Computed values

We ran a learned potential, harmonic, on a structure that the potential relaxed and DFT didn't on Be4Sn5As4 (F-43m) and found that its minimum optical mode frequency at Γ from a machine-learning force field (MLFF, imaginary modes negative) is 17 1/cm, its ML-potential frequency of the top Gamma-point phonon excluding the LO shift is 672 1/cm, its minimum phonon frequency over cell-doubling q-points with a machine-learned interatomic potential (negative values denote imaginary frequencies) is 5 1/cm, its wavenumber of the largest imaginary mode from a machine-learned force field (written as negative, 0 if absent) is 0 1/cm, its highest phonon wavenumber calculated with a machine-learning force field is 680 1/cm and its mean phonon frequency ⟨ω⟩ (MLIP) is 201 1/cm.
When GeIr2O7 (P4_2/mnm) is calculated with PET-OMat, harmonic, on a structure that the potential relaxed and DFT didn't, the minimum optical mode frequency at Γ from a machine-learning force field (MLFF, imaginary modes negative) is 40 1/cm, the ML-potential frequency of the top Gamma-point phonon excluding the LO shift is 762 1/cm, the minimum phonon frequency over cell-doubling q-points with a machine-learned interatomic potential (negative values denote imaginary frequencies) is 21 1/cm, the wavenumber of the largest imaginary mode from a machine-learned force field (written as negative, 0 if absent) is 0 1/cm, the highest phonon wavenumber calculated with a machine-learning force field is 768 1/cm and the mean phonon frequency ⟨ω⟩ (MLIP) is 398 1/cm.